| crystal | space group | case | method | remark | result |
|---|---|---|---|---|---|
| As5 In6 Sb1 | Pmm2, #25 | - | PET-OMat-S+D3(BJ) (machine-learned potential) | - | bulk modulus 51 GPa |
| Mn₂FeIn intermetallic | F4̄3m, #216 | - | AM05 | not the ground state | near-Fermi-level density of states (DOS, window half-width ≈ 0.2 eV) 0.987 states/eV per atom; mean Fermi velocity ⟨v_F⟩ 1.493 10⁵ m/s; electron spin polarization in an energy window around E_F 31.74 %; highest spin moment of any atom 2.903 Bohr magnetons |
| YScPt | P4/nmm | - | HSE06 | - | atomic volume 23.4 Å3/atom |
| Al3 As1 Sb2 | P3m1, #156 | under 2 GPa | r²SCAN+SOC | - | theoretical band gap E_g 0.72 eV |
| Cl3 F1 Nb1 Rb2 | Immm, #71 | - | SCAN+rVV10 | doubtful: it includes the strain energy of another functional's geometry | enthalpy of formation -1.89 eV/atom |
| scandium germanide Sc₂Ge | P4/nmm, #129 | - | r²SCAN | - | near-Fermi-level density of states (DOS, window half-width ≈ 0.2 eV) 0.610 states/eV per atom; intraband plasma frequency ω_p (isotropic average) 2.224 eV; ω_p (basal plane) 2.326 eV; c-axis Drude plasma frequency 2.006 eV; direction-averaged resistivity scaling figure of merit (ρ_0λ) 25.44 10⁻¹⁶ Ω m²; basal-plane ρλ 22.23 10⁻¹⁶ Ω m² |
| Sc2IrGa | Fm-3m | - | PET-OMAD-S (machine-learned potential) | - | Hill shear modulus 48.74 GPa; polycrystalline Young's modulus (Hill) 129.4 GPa; C11 164.2 GPa; C12 105.2 GPa; C44 68.23 GPa; polycrystalline Poisson's ratio ν (Hill average) 0.327 |
| Ru2Al3 | I4/mmm | -4.5% biaxial strain in the (110) plane, other dimensions held | GGA-PBEsol | - | near-Fermi-level density of states (DOS, window half-width ≈ 0.2 eV) 0.239 states/eV per atom; energy relative to the unstrained structure 89.94 meV per atom; average in-plane stress (tensile positive) -26.94 GPa |